First-principles data

gaseous TiI⁺, triplet, cation of: titanium monoiodide / ωB97X-D3(BJ) / Ti–I distance: 2.472 Å
saddle point for the gas-phase TiI4 + SiCl4 → TiClI3 + SiCl3I ligand-exchange reaction, on the singlet potential energy surface / ωB97X-D3(BJ) / Ti···I separation in the bond undergoing cleavage: 2.68 Å / MBO of the breaking Ti–I bond: 0.81 / Si···Cl separation in the bond undergoing cleavage: 2.27 Å / MBO of the breaking Si–Cl bond: 0.73 / Ti···Cl separation in the nascent bond: 2.46 Å / Mayer bond order of the forming Ti-Cl bond: 0.61
saddle point for the gas-phase TiI4 + Al(C2H5)3 → Ti(C2H5)I3 + Al(C2H5)2I ligand-exchange reaction, reaction step 2 of 2 on the singlet potential energy surface / ωB97X-D3(BJ) / Ti–I separation for the bond that undergoes scission in the reaction: 2.98 Å / MBO of the Ti–I bond that breaks in the reaction: 0.44 / Al–C separation for the bond that undergoes scission in the reaction: 2.94 Å / MBO of the Al–C bond that breaks in the reaction: 0.07 / Ti–C distance (bond formed in the reaction): 2.07 Å / Mayer bond index of the Ti-C bond that the reaction creates: 1.06
transition state for the gas-phase protolysis reaction TiI4 + N2H4 → Ti(NH2NH)I3 + HI, reaction step 2 of 2 on the singlet potential energy surface / ωB97X-D3(BJ) / Ti–I separation for the bond that undergoes scission in the reaction: 4.46 Å / MBO of the Ti–I bond that breaks in the reaction: 0.04 / H–N separation for the bond that undergoes scission in the reaction: 1.42 Å / MBO of the H–N bond that breaks in the reaction: 0.27 / Ti–N distance (bond formed in the reaction): 1.95 Å / Mayer bond index of the Ti-N bond that the reaction creates: 1.40